Computed values

Within DFT (r2SCAN), MgAs2 in Cmce is found to have a ΔH_f of -0.39 eV/atom.

Ti6AlSn in Pmm2 was studied in DFT (r2SCAN), where its ΔH_f equals -0.30 eV/atom.

Hf2ZrTi3Ge2Si in Amm2 was studied in DFT (r2SCAN), where its electronic DOS in a window of about ±0.2 eV centered on the Fermi energy equals 0.498 states/eV per atom.

ZrNiPdSi2 in I-4m2 was studied in DFT-LDA, where its electronic DOS in a window of about ±0.2 eV centered on the Fermi energy equals 0.601 states/eV per atom.

C3H3N3S3 in P-1 (under an applied pressure of 2 GPa) was studied in CHGNet 0.3.0+D3(BJ) (machine-learned potential) (remark: doubtful: it relaxed to a cell whose proportions differ from the given one's by over 8%), where its wavenumber of the lowest-lying optical phonon at the Brillouin zone centre (negative if imaginary) equals 12.41 cm-1.

Nb2TaMo6 in C2/m (under uniaxial strain of -4.5% in the [100] direction, other dimensions fixed) was studied in DFT (r2SCAN), where its avg. NN distance r_NN equals 2.633 angstrom, its min. Mo–1NN distance equals 2.629 angstrom and its distance from Mo to its farthest first-shell neighbor equals 2.776 angstrom.

Ba2ZrGeO6 in P4/mmm (P4/mmm atomic arrangement with 67% mixed pairs) was studied in hybrid DFT (HSE06), where its atomic volume equals 13.2 Å³/atom.

MgLi2SiSe4 in I-42m was studied in PET-OMAD-S (machine-learned potential), where its ΔH_f equals -0.96 eV/atom.

Ta2VMo5 in I4/mmm was studied in PET-MAD-S 1.6 (machine-learned potential), where its wavenumber of the lowest-lying optical phonon at the Brillouin zone centre (negative if imaginary) equals 119.2 cm-1.

Within MACE-MPA-0 (machine-learned potential), CsCaP in P4/nmm is found to have a shear modulus (VRH average) of 13.75 GPa, a Young's modulus (Voigt–Reuss–Hill average) of 35.49 GPa, a C11 of 54.31 GPa, a C12 of 12.56 GPa, a C13 of 20.17 GPa and a C33 of 40.57 GPa.

Within DFT (PBEsol), InGaAlP3 in P3m1 (remark: doubtful) is found to have an average high-frequency dielectric constant of 10.07 and a static refractive index n(0) averaged over directions of 3.174.

Ca2MgO3 in P-3m1 was studied in hybrid DFT (HSE06), where its atomic volume equals 12.3 Å³/atom.

Hf2Ni3Si4 in P-3m1 was studied in N12, where its electronic DOS in a window of about ±0.2 eV centered on the Fermi energy equals 0.357 states/eV per atom.

Within PET-OMat-S (machine-learned potential), Mg5TaO6 in C2/m is found to have a wavenumber of the lowest-lying optical phonon at the Brillouin zone centre (negative if imaginary) of 159.0 cm-1.

NiAg8In5 in Amm2 ((001) in-plane biaxial strain of -1.5%) was studied in PET-OMAD-S (machine-learned potential), where its atomic volume equals 17.7 Å³/atom.

Within MACE-MPA-0 (machine-learned potential), CuZn5 in Cmmm is found to have a bulk modulus K of 75 GPa.